Computed values

LC-ωPBE-D3(BJ)/SMD//B3LYP-D4 run on wet-chemical oxidation by aqueous HO2⁻ of the Ge-H bond in GeH(GeH3)2-H (cluster model for germanium), 1 further explicit water, etchant at 1 mol/L, one-step oxidation (remark: this method missed its lab check; with so few waters the separated reactants lie too high, so the etchant seems too reactive; ωB97M-V's barriers for Ge and SiGe are far above those from measured etch rates) finished: Gibbs energy of activation at 25 °C taken as the largest increase from the reactants or any preceding minimum = 151.4 kJ mol⁻¹, base-10 logarithm of the per-bond Eyring rate in s⁻¹ at 25 °C and an etchant concentration of 1 mol L⁻¹ = -13.7
ωB97M-V/SMD//B3LYP-D4 run on cleavage of the Si-Si bond in the silicon model cluster Si(SiH3)(OH)2-SiH3 by HF assisted by a second HF in water, 3 extra explicit H2O, [preassociated etchant] = 1 M, associative alternative to the lowest-energy path found (remark: this method missed its lab check) finished: Gibbs energy of activation at 25 °C taken as the largest increase from the reactants or any preceding minimum = 78.9 kJ mol⁻¹
ωB97M-V/SMD//B3LYP-D4 run on aqueous Hf-O scission with H2PO4⁻ as the etching species (Hf(OH)3-OHf(OH)3 cluster for HfO2), 3 extra explicit H2O, [etchant] = 1 M, incoming ligand coordinates to the metal first (remark: this method missed its lab check; the metal has fewer neighbors than in many solids, so may react far more easily than its film; the metal may hold too few waters; ωB97M-V's barriers on metals are below measured ones; forms with a further bridge, which can be much lower, were left out) finished: Gibbs energy of activation at 25 °C taken as the largest increase from the reactants or any preceding minimum = 73.1 kJ mol⁻¹, base-10 logarithm of the per-bond Eyring rate in s⁻¹ at 25 °C and an etchant concentration of 1 mol L⁻¹ = 0.0
r2SCAN-D4/SMD//B3LYP-D4 run on hydrolytic scission of the Si–N linkage of Si(NHSiH3)2F-NHSiH3, a molecular model of silicon nitride, facilitated by 1,2-diaminoethane in aqueous medium, second alternative to the lowest reaction path found, via an associative mechanism, 3 extra explicit waters, c(etchant) = 1 mol/L (remark: this method missed its lab check; ωB97M-V's Si-N barriers are far below those from measured etch rates) finished: Gibbs energy of activation at 25 °C taken as the largest increase from the reactants or any preceding minimum = 45.5 kJ mol⁻¹